{"formula": "the aqueous cleavage of the Ta-O bond of TaO(OH)2-OTaO(OH)2 (a cluster model of Ta2O5) by OH⁻", "case": "3 further explicit waters, etchant at 1 mol/L, hydrolysis", "xc": "ωB97M-V/SMD//B3LYP-D4", "remark": "this method missed its lab check; the metal has fewer neighbors than in many solids, so may react far more easily than its film; the metal may hold too few waters; ωB97M-V's barriers on metals are below measured ones; forms with a further bridge, which can be much lower, were left out", "Gibbs energy barrier at 25 °C (largest rise from the reactants or any minimum reached first) [kJ/mol]": 76.2, "log10 of the Eyring rate per bond in s⁻¹ (25 °C, 1 mol/L of etchant)": -0.6}
{"formula": "Si-Si bond oxidation by HOCl in water (silicon cluster model Si(OH)3-SiH3)", "case": "3 further explicit waters, etchant at 1 mol/L, an alternative to the lowest path found, multistep oxidation", "xc": "DLPNO-CCSD(T)/CBS//B3LYP-D4 plus ωB97M-V/SMD solvation", "remark": "this method missed its lab check", "Gibbs energy barrier at 25 °C (largest rise from the reactants or any minimum reached first) [kJ/mol]": 83.0}
{"formula": "aqueous-phase rupture of the Mo–O linkage in MoO2(OH)-OMoO2OH, a cluster mimicking MoO3, by HF2⁻ in the presence of NH4⁺", "case": "3 further explicit waters, etchant at 1 mol/L, its parts already together, a path on which the metal first binds the new group", "xc": "ωB97M-V/SMD//B3LYP-D4", "remark": "this method missed its lab check; the metal has fewer neighbors than in many solids, so may react far more easily than its film; the metal may hold too few waters; ωB97M-V's barriers on metals are below measured ones; forms with a further bridge, which can be much lower, were left out", "Gibbs energy barrier at 25 °C (largest rise from the reactants or any minimum reached first) [kJ/mol]": 17.2, "log10 of the Eyring rate per bond in s⁻¹ (25 °C, 1 mol/L of preassociated etchant)": 9.8}
{"formula": "the aqueous cleavage of the Ge-Ge bond of GeF3-GeH3 (a cluster model of germanium) by water", "case": "3 further explicit waters, in pure water, associative path", "xc": "ωB97M-V/C-PCM//B3LYP-D4", "remark": "this method missed its lab check; ωB97M-V's barriers for Ge and SiGe are far above those from measured etch rates", "Gibbs energy barrier at 25 °C (largest rise from the reactants or any minimum reached first) [kJ/mol]": 195.4, "log10 of the Eyring rate per bond in s⁻¹ (25 °C, in pure water)": -21.4}
{"formula": "H3PO4-assisted hydrolysis of the Si–N bond in the silicon nitride cluster model Si(NH2)2F-N(SiH3)2 in aqueous solution", "case": "3 further explicit waters, etchant at 1 mol/L, associative path", "xc": "ωB97M-V/C-PCM//B3LYP-D4", "remark": "this method missed its lab check; ωB97M-V's Si-N barriers are far below those from measured etch rates", "Gibbs energy barrier at 25 °C (largest rise from the reactants or any minimum reached first) [kJ/mol]": 35.7, "log10 of the Eyring rate per bond in s⁻¹ (25 °C, 1 mol/L of etchant)": 6.5}
{"formula": "Si-Si bond cleavage in SiH(SiH3)(OH)-SiH3 (a cluster model of silicon) by H3PO4 in aqueous solution", "case": "3 further explicit waters, etchant at 1 mol/L, direct path with no adduct", "xc": "DLPNO-CCSD(T)/CBS//B3LYP-D4 plus ωB97M-V/SMD solvation", "remark": "this method missed its lab check", "Gibbs energy barrier at 25 °C (largest rise from the reactants or any minimum reached first) [kJ/mol]": 122.9, "log10 of the Eyring rate per bond in s⁻¹ (25 °C, 1 mol/L of etchant)": -8.7}
{"formula": "Ge-H oxidation step for SiGe in aqueous PAA (peracetic acid) modeled with the GeH(SiH3)(OH)-H cluster", "case": "3 further explicit waters, etchant at 1 mol/L, one-step oxidation", "xc": "r2SCAN-D4/SMD//B3LYP-D4", "remark": "this method missed its lab check; B3LYP-D4 and ωB97M-V disagree, so the saddle may be misplaced; ωB97M-V's barriers for Ge and SiGe are far above those from measured etch rates", "Gibbs energy barrier at 25 °C (largest rise from the reactants or any minimum reached first) [kJ/mol]": 57.2, "log10 of the Eyring rate per bond in s⁻¹ (25 °C, 1 mol/L of etchant)": 2.8}
{"formula": "aqueous Si–N hydrolysis of the Si(NH2)2F-NHSiH3 cluster model of SiN_x with water as the attacking species", "case": "3 further explicit waters, in pure water, associative path", "xc": "r2SCAN-D4/SMD//B3LYP-D4", "remark": "this method missed its lab check; ωB97M-V's Si-N barriers are far below those from measured etch rates", "Gibbs energy barrier at 25 °C (largest rise from the reactants or any minimum reached first) [kJ/mol]": 42.6, "log10 of the Eyring rate per bond in s⁻¹ (25 °C, in pure water)": 5.3}
{"formula": "the aqueous cleavage of the Si-O bond of SiF3-OSiH3 (a cluster model of SiO2) by water (helped by ethylenediamine)", "case": "3 further explicit waters, etchant at 1 mol/L, an alternative to the lowest path found, associative path", "xc": "ωB97M-V/SMD//B3LYP-D4", "remark": "this method missed its lab check; rough, as a constrained structure stands in for a saddle", "Gibbs energy barrier at 25 °C (largest rise from the reactants or any minimum reached first) [kJ/mol]": 39.0}
{"formula": "aqueous oxidation of the Si-H bond of Si(OSiH3)3-H (a cluster model of silicon's native oxide) by H2O2 with H3O⁺", "case": "3 further explicit waters, etchant at 1 mol/L, its parts already together, a second alternative to the lowest path found, multistep oxidation", "xc": "LC-ωPBE-D3(BJ)/SMD//B3LYP-D4", "remark": "this method missed its lab check", "Gibbs energy barrier at 25 °C (largest rise from the reactants or any minimum reached first) [kJ/mol]": 155.3}
{"formula": "In-O bond breaking by Cl⁻(aq) in In2O3 modeled as an In(OH)2(H2O)-OIn(OH)2(H2O) cluster", "case": "3 further explicit waters, etchant at 1 mol/L, a path on which the metal first binds the new group", "xc": "ωB97M-V/SMD//B3LYP-D4", "remark": "this method missed its lab check; the metal has fewer neighbors than in many solids, so may react far more easily than its film; the metal may hold too few waters; ωB97M-V's barriers on metals are below measured ones; forms with a further bridge, which can be much lower, were left out", "Gibbs energy barrier at 25 °C (largest rise from the reactants or any minimum reached first) [kJ/mol]": 47.9, "log10 of the Eyring rate per bond in s⁻¹ (25 °C, 1 mol/L of etchant)": 4.4}
{"formula": "aqueous oxidation of the Si-Si bond of SiH2(SiH3)-SiH3 (a cluster model of silicon) by H2O2 with F⁻", "case": "3 further explicit waters, etchant at 1 mol/L, its parts already together, multistep oxidation", "xc": "r2SCAN-D4/SMD//B3LYP-D4", "remark": "this method missed its lab check", "Gibbs energy barrier at 25 °C (largest rise from the reactants or any minimum reached first) [kJ/mol]": 66.8, "log10 of the Eyring rate per bond in s⁻¹ (25 °C, 1 mol/L of preassociated etchant)": 1.1}
{"formula": "Si–N bond cleavage by aqueous HF2⁻ in the silicon nitride cluster model Si(NH2)2F-NHSiH3", "case": "2 further explicit waters, etchant at 1 mol/L, associative path", "xc": "DLPNO-CCSD(T)/CBS//B3LYP-D4 plus ωB97M-V/SMD solvation", "remark": "this method missed its lab check; probably overstates the barrier, as another protonated group would leave first; ωB97M-V's Si-N barriers are far below those from measured etch rates", "Gibbs energy barrier at 25 °C (largest rise from the reactants or any minimum reached first) [kJ/mol]": 61.0, "log10 of the Eyring rate per bond in s⁻¹ (25 °C, 1 mol/L of etchant)": 2.1}
{"formula": "the aqueous cleavage of the Si-O bond of Si(CH3)(OH)2-OSiH3 (a cluster model of a low-k organosilicate) by F⁻ with NH4⁺", "case": "3 further explicit waters, etchant at 1 mol/L, its parts already together, associative path", "xc": "PBE0-D3(BJ)/SMD//B3LYP-D4", "remark": "this method missed its lab check", "Gibbs energy barrier at 25 °C (largest rise from the reactants or any minimum reached first) [kJ/mol]": 65.6, "log10 of the Eyring rate per bond in s⁻¹ (25 °C, 1 mol/L of preassociated etchant)": 1.3}
{"formula": "the aqueous cleavage of the Si-Br bond of SiH3-Br by HF", "case": "3 further explicit waters, etchant at 1 mol/L, an alternative to the lowest path found, direct path with no adduct", "xc": "DLPNO-CCSD(T)/CBS//B3LYP-D4 plus ωB97M-V/SMD solvation", "remark": "this method missed its lab check", "Gibbs energy barrier at 25 °C (largest rise from the reactants or any minimum reached first) [kJ/mol]": 34.8}
{"formula": "aqueous-phase reaction of H2O with Si(SiH3)2(OH)-SiH3 (Si cluster model) that breaks the Si-Si bond", "case": "6 further explicit waters, in pure water, associative path", "xc": "LC-ωPBE-D3(BJ)/SMD//B3LYP-D4", "remark": "this method missed its lab check", "Gibbs energy barrier at 25 °C (largest rise from the reactants or any minimum reached first) [kJ/mol]": 104.3, "log10 of the Eyring rate per bond in s⁻¹ (25 °C, in pure water)": -5.5}